DFT results

With DD-PBE0 on HSE06 geometries, we obtain for the complex formed by niobium at the zirconium position and an oxygen vacancy defect (NbZr–VO) in monoclinic zirconia (charge 0, spin 1/2, on the O site with 4 Zr at a mean 2.21 Å, about C1 symmetry, nucleus: Zr with 6 O at 2.03 to 2.31 Å, 3.35 Å from the atom with the most spin) (remark: hardly checked against measurements for such a metal; the isotropic part is numerically unsure by about 3 MHz; the isotropic part lacks core polarization) an isotropic component of the ⁹¹Zr hyperfine tensor of 8.23 MHz.